Calculated properties

Formula	System	Functional	Remark	Result
Ge in place of one Al atom 2.5 Å below the Al/Sc-terminated Al3Sc(111) surface	-	rev-vdW-DF2	this method missed its lab check on pure metals	Ge-for-Al substitution energy vs. solid germanium and aluminum -0.16 eV; seg. energy (ref. like site at depth 4.9 Å, negative favors this site) -0.16 eV
baddeleyite-type HfO2	O interstitial next to a Si-on-Hf substitution, charge 0, on the O site with 4 Hf at 2.14 to 2.25 Å	r²SCAN	such values missed their lab check	O 1s BE shift vs. defect-free bulk in the initial-state approximation (single atom 2.5 Å from the defect centre, higher-valued of 2 environments at this distance) -0.47 eV; initial-state O 1s core-level binding energy shift relative to the pristine crystal for an atom 2.6 Å from the defect center 0.42 eV; oxygen 1s initial-state core-level shift (CLS) in binding energy with respect to the pristine crystal, for the one atom with the lower value among 2 inequivalent types 3.7 Å from the center of the defect -0.05 eV; O 1s BE shift vs. defect-free bulk in the initial-state approximation (single atom 3.7 Å from the defect centre, higher-valued of 2 environments at this distance) 0.08 eV
the reaction cyclo[CH(O)CHCHCHCHCHCHCH]* → cyclo[C(O)CHCHCHCHCHCHCH]* + H* on Cu(111)	-	rev-vdW-DF2	not checked against measurements	reaction energy for separately adsorbed reactants and products -0.54 eV
Zn/Hf co-substituted wurtzite AlN with cation-site fractions of 8.33% Zn and 8.33% Hf	(0001) film at +1% biaxial strain, one quasi-random Al40Zn4Hf4N48 cell	r²SCAN+rVV10	this method missed its lab check	ordinary component of the high-frequency dielectric tensor, E ⊥ c 4.63; ε_zz^∞ (z ∥ c) 4.90
amorphous In-Ga-Zn oxide (In:Ga:Zn = 5:1:3)	O atom (bonded to 2 In, 1 Ga and 1 Zn; 3.10 Å from the defect) at an O vacancy (charge +2; the missing O was bonded to 2 In and 2 Zn; nearest metals Zn at 2.3 Å, In at 2.6 Å, Zn at 2.8 Å, In at 2.8 Å and Ga at 3.1 Å)	r²SCAN	not checked against measurements; a learned potential made the glass; includes a lasting rearrangement of the glass; without the cell's charged background, about 0.2 eV higher per unit of positive charge; with the core hole its sign may differ	initial-state ΔBE(O 1s) vs. the O mean in the defect-free film 0.18 eV; initial-state oxygen 1s core-electron binding energy minus that of the same atom without the defect 0.16 eV
one Ar atom on free-standing graphene with a divacancy whose 4 rim atoms are replaced by N	-	HSE06-D3(BJ) on r²SCAN+rVV10 geometries	r2SCAN+rVV10 missed its lab check on the few such cases measured; partly strain, at r2SCAN+rVV10's lattice constant	permeation transition-state energy relative to the gas phase 6.91 eV; permeation barrier from the physisorbed state 7.02 eV
N(CH3)3* on Ni(111)	-	optB88-vdW//rev-vdW-DF2	the same calculation in rev-vdW-DF2 missed its lab check	adsorption energy E_ads (negative = bound) -1.20 eV; energy of formation from CH4(g), NH3(g) and H2(g) 1.41 eV
reaction Ir(C2H4)(acac)* → Ir(acac)* + C2H4* on Ir(211)	acac: acetylacetonate	RPBE//rev-vdW-DF2	DFT didn't follow the whole path	barrier height from the adsorbed reactant to the transition state 0.37 eV